Computed values

compound & symmetry & method & remark & energy of mixing from KRhSe2 and KRhTe2 in the R-3m structure [meV/atom] \\
\hline
rhombohedral KRhTeSe & #160 & r²SCAN+SOC & doubtful: it includes the strain energy of another functional's geometry & 5.140 \\